Computed values

Crystal & Space group & Case & Method & Result \\
\hline
ZrGe₂O₆ & No. 60 & - & HSE06 hybrid DFT & calculated least direct gap 4.82 eV; calculated band gap with spin-orbit coupling 4.82 eV \\
CaSi₇P₁₀ & No. 1 & - & r2SCAN meta-GGA & formation energy -0.30 eV/atom \\
YGe₃ & No. 63 & temperature: 900, phases: crystal & r2SCAN meta-GGA & volume of the crystal at 900 K, by ab initio dynamics 21.55 Å³ per atom \\
Sc6ZnTe2 & P-62m & - & r2SCAN meta-GGA & shear modulus 48 GPa; Young's modulus 119 GPa \\